{"formula": "LiSrCuF6", "sg": "P312, No. 149", "xc": "r2SCAN+D4", "theoretical VBM–CBM gap [eV]": 2.11}